Computed values

Within HSE06, δ′-NbN in P6₃/mmc (r2SCAN-relaxed structure) is found to have a ballistic conductance per unit area across the (0001) plane of 0.287 ×10¹⁵ S/m², a ballistic conductance per unit area across the (101̄0) plane of 0.220 ×10¹⁵ S/m², a ballistic conductance per unit area across the (112̄0) plane of 0.225 ×10¹⁵ S/m² and a ballistic conductance per unit area across the (101̄1) plane of 0.241 ×10¹⁵ S/m².

Within r2SCAN, Pt2Sn3 in P63/mmc (r2SCAN structure) is found to have a ballistic conductance per unit area across the (0001) plane of 0.380 ×10¹⁵ S/m², a ballistic conductance per unit area across the (101̄0) plane of 0.571 ×10¹⁵ S/m², a ballistic conductance per unit area across the (112̄0) plane of 0.586 ×10¹⁵ S/m² and a ballistic conductance per unit area across the (101̄1) plane of 0.556 ×10¹⁵ S/m².

Within PBEsol, Ti₂InN MAX phase (r2SCAN-relaxed structure) is found to have a ballistic conductance per unit area across the (0001) plane of 0.456 ×10¹⁵ S/m², a ballistic conductance per unit area across the (101̄0) plane of 0.387 ×10¹⁵ S/m², a ballistic conductance per unit area across the (112̄0) plane of 0.388 ×10¹⁵ S/m² and a ballistic conductance per unit area across the (101̄1) plane of 0.393 ×10¹⁵ S/m².

orthorhombic SrSn in Cmcm (at the r2SCAN equilibrium geometry, lattice constants ordered c < a < b) was studied in r²SCAN+SOC, where its ballistic conductance per unit area across the (001) plane equals 0.229 ×10¹⁵ S/m², its ballistic conductance per unit area across the (100) plane equals 0.174 ×10¹⁵ S/m², its ballistic conductance per unit area across the (010) plane equals 0.115 ×10¹⁵ S/m², its ballistic conductance per unit area across the (110) plane equals 0.175 ×10¹⁵ S/m², its ballistic conductance per unit area across the (101) plane equals 0.213 ×10¹⁵ S/m² and its ballistic conductance per unit area across the (011) plane equals 0.218 ×10¹⁵ S/m².

orthorhombic LuNiSn in Pnma (relaxed using the r2SCAN functional, b the shortest axis and c the longest) was studied in r2SCAN, where its ballistic conductance per unit area across the (111) plane equals 0.482 ×10¹⁵ S/m².

Within HSE06, tetragonal Li₂PdH₂ in I4/mmm (r2SCAN-relaxed structure) is found to have a ballistic conductance per unit area across the (001) plane of 0.0526 ×10¹⁵ S/m², a ballistic conductance per unit area across the (100) plane of 0.239 ×10¹⁵ S/m², a ballistic conductance per unit area across the (110) plane of 0.239 ×10¹⁵ S/m², a ballistic conductance per unit area across the (101) plane of 0.229 ×10¹⁵ S/m² and a ballistic conductance per unit area across the (111) plane of 0.235 ×10¹⁵ S/m².

Within HSE06, fcc Ca in Fm3̄m (remark: not checked against measurements) is found to have a ballistic conductance per unit area across the (001) plane of 0.602 ×10¹⁵ S/m², a ballistic conductance per unit area across the (110) plane of 0.575 ×10¹⁵ S/m², a ballistic conductance per unit area across the (111) plane of 0.567 ×10¹⁵ S/m² and an average Sharvin conductance per unit area over all plane orientations of 0.580 ×10¹⁵ S/m².

C15 Al₂Sc in Fd3̄m was studied in HSE06 (remark: not checked against measurements), where its ballistic conductance per unit area across the (001) plane equals 0.519 ×10¹⁵ S/m², its ballistic conductance per unit area across the (110) plane equals 0.537 ×10¹⁵ S/m², its ballistic conductance per unit area across the (111) plane equals 0.535 ×10¹⁵ S/m² and its average Sharvin conductance per unit area over all plane orientations equals 0.535 ×10¹⁵ S/m².

C54 TiSi2 in Fddd (r2SCAN structure, axes a < b < c) was studied in LAK, where its ballistic conductance per unit area across the (001) plane equals 0.538 ×10¹⁵ S/m², its ballistic conductance per unit area across the (100) plane equals 0.675 ×10¹⁵ S/m², its ballistic conductance per unit area across the (010) plane equals 0.597 ×10¹⁵ S/m², its ballistic conductance per unit area across the (110) plane equals 0.659 ×10¹⁵ S/m², its ballistic conductance per unit area across the (101) plane equals 0.647 ×10¹⁵ S/m² and its ballistic conductance per unit area across the (011) plane equals 0.615 ×10¹⁵ S/m².

Within r2SCAN, cubic LiRuGa₂ in Fm3̄m (r2SCAN-relaxed structure) is found to have a ballistic conductance per unit area across the (001) plane of 0.859 ×10¹⁵ S/m², a ballistic conductance per unit area across the (110) plane of 0.855 ×10¹⁵ S/m² and a ballistic conductance per unit area across the (111) plane of 0.849 ×10¹⁵ S/m².

Within LAK, hexagonal Y₅Si₃H in P6₃/mcm (r2SCAN-relaxed structure) (remark: a lower, magnetic state may exist) is found to have a ballistic conductance per unit area across the (0001) plane of 0.296 ×10¹⁵ S/m², a ballistic conductance per unit area across the (101̄0) plane of 0.192 ×10¹⁵ S/m², a ballistic conductance per unit area across the (112̄0) plane of 0.194 ×10¹⁵ S/m² and a ballistic conductance per unit area across the (101̄1) plane of 0.262 ×10¹⁵ S/m².

Within LAK, rocksalt ZrN in Fm3̄m (remark: not checked against measurements) is found to have a ballistic conductance per unit area across the (001) plane of 1.06 ×10¹⁵ S/m², a ballistic conductance per unit area across the (110) plane of 1.13 ×10¹⁵ S/m², a ballistic conductance per unit area across the (111) plane of 1.16 ×10¹⁵ S/m² and an average Sharvin conductance per unit area over all plane orientations of 1.12 ×10¹⁵ S/m².

Within PBEsol, rock-salt SnAs in Fm-3m (r2SCAN structure) is found to have a ballistic conductance per unit area across the (001) plane of 0.705 ×10¹⁵ S/m², a ballistic conductance per unit area across the (110) plane of 0.808 ×10¹⁵ S/m² and a ballistic conductance per unit area across the (111) plane of 0.854 ×10¹⁵ S/m².

Within LAK, hexagonal YCuPb in P6₃mc (r2SCAN-relaxed structure) is found to have a ballistic conductance per unit area across the (0001) plane of 0.0654 ×10¹⁵ S/m², a ballistic conductance per unit area across the (101̄0) plane of 0.104 ×10¹⁵ S/m², a ballistic conductance per unit area across the (112̄0) plane of 0.107 ×10¹⁵ S/m² and a ballistic conductance per unit area across the (101̄1) plane of 0.0980 ×10¹⁵ S/m².

Within RPBE, Ti₂SnC MAX phase in P6₃/mmc (remark: not checked against measurements) is found to have a ballistic conductance per unit area across the (0001) plane of 0.306 ×10¹⁵ S/m², a ballistic conductance per unit area across the (101̄0) plane of 0.622 ×10¹⁵ S/m², a ballistic conductance per unit area across the (112̄0) plane of 0.622 ×10¹⁵ S/m², a ballistic conductance per unit area across the (101̄1) plane of 0.624 ×10¹⁵ S/m² and an average Sharvin conductance per unit area over all plane orientations of 0.553 ×10¹⁵ S/m².

Within PBEsol, orthorhombic TiRuGe in Ima2 (at the r2SCAN equilibrium geometry, lattice constants ordered c < a < b) is found to have a ballistic conductance per unit area across the (001) plane of 0.136 ×10¹⁵ S/m², a ballistic conductance per unit area across the (100) plane of 0.255 ×10¹⁵ S/m², a ballistic conductance per unit area across the (010) plane of 0.108 ×10¹⁵ S/m², a ballistic conductance per unit area across the (110) plane of 0.233 ×10¹⁵ S/m², a ballistic conductance per unit area across the (101) plane of 0.205 ×10¹⁵ S/m² and a ballistic conductance per unit area across the (011) plane of 0.138 ×10¹⁵ S/m².

Within HSE06, orthorhombic Ca₂InN in Cmcm (structure optimized with r2SCAN, axes chosen so that b > c > a) is found to have a ballistic conductance per unit area across the (111) plane of 0.279 ×10¹⁵ S/m².

Within r²SCAN+SOC, K2SnBi in Pbcm (r2SCAN structure, axes c < a < b) (remark: without dispersion, so weakly bound layers or chains may lie too far apart) is found to have a ballistic conductance per unit area across the (001) plane of 0.133 ×10¹⁵ S/m², a ballistic conductance per unit area across the (100) plane of 0.0176 ×10¹⁵ S/m², a ballistic conductance per unit area across the (010) plane of 0.0153 ×10¹⁵ S/m², a ballistic conductance per unit area across the (110) plane of 0.0185 ×10¹⁵ S/m², a ballistic conductance per unit area across the (101) plane of 0.0983 ×10¹⁵ S/m² and a ballistic conductance per unit area across the (011) plane of 0.121 ×10¹⁵ S/m².

Cu2HfIn in Fm-3m was studied in HSE06 (remark: not checked against measurements), where its ballistic conductance per unit area across the (001) plane equals 0.552 ×10¹⁵ S/m², its ballistic conductance per unit area across the (110) plane equals 0.587 ×10¹⁵ S/m², its ballistic conductance per unit area across the (111) plane equals 0.626 ×10¹⁵ S/m² and its average Sharvin conductance per unit area over all plane orientations equals 0.592 ×10¹⁵ S/m².

tetragonal Nb₅Pd₄As₄ in I4/m (r2SCAN-relaxed structure) was studied in r2SCAN, where its ballistic conductance per unit area across the (001) plane equals 0.326 ×10¹⁵ S/m², its ballistic conductance per unit area across the (100) plane equals 0.273 ×10¹⁵ S/m², its ballistic conductance per unit area across the (110) plane equals 0.271 ×10¹⁵ S/m², its ballistic conductance per unit area across the (101) plane equals 0.322 ×10¹⁵ S/m² and its ballistic conductance per unit area across the (111) plane equals 0.316 ×10¹⁵ S/m².

Within LAK, C15 Al₂Y (remark: not checked against measurements) is found to have a ballistic conductance per unit area across the (001) plane of 0.406 ×10¹⁵ S/m², a ballistic conductance per unit area across the (110) plane of 0.414 ×10¹⁵ S/m², a ballistic conductance per unit area across the (111) plane of 0.410 ×10¹⁵ S/m² and an average Sharvin conductance per unit area over all plane orientations of 0.415 ×10¹⁵ S/m².

theta-CuAl₂ was studied in r²SCAN+SOC (remark: not checked against measurements), where its ballistic conductance per unit area across the (001) plane equals 1.10 ×10¹⁵ S/m², its ballistic conductance per unit area across the (100) plane equals 0.931 ×10¹⁵ S/m², its ballistic conductance per unit area across the (110) plane equals 0.892 ×10¹⁵ S/m², its ballistic conductance per unit area across the (101) plane equals 0.977 ×10¹⁵ S/m², its ballistic conductance per unit area across the (111) plane equals 0.970 ×10¹⁵ S/m² and its average Sharvin conductance per unit area over all plane orientations equals 0.959 ×10¹⁵ S/m².

Within PBEsol, ThCr2Si2-type BaRu₂As₂ (r2SCAN-relaxed structure) is found to have a ballistic conductance per unit area across the (001) plane of 0.218 ×10¹⁵ S/m², a ballistic conductance per unit area across the (100) plane of 0.298 ×10¹⁵ S/m², a ballistic conductance per unit area across the (110) plane of 0.286 ×10¹⁵ S/m², a ballistic conductance per unit area across the (101) plane of 0.296 ×10¹⁵ S/m² and a ballistic conductance per unit area across the (111) plane of 0.284 ×10¹⁵ S/m².

Within PBEsol, orthorhombic NaAuSn in Pnma (relaxed using the r2SCAN functional, b the shortest axis and c the longest) is found to have a ballistic conductance per unit area across the (111) plane of 0.323 ×10¹⁵ S/m².